DFT results

compound, symmetry, functional, magnetization M [μB per atom]
Ru₃MoY₂, "P6₃/mmc, No. 194", r2SCAN+rVV10, 0.00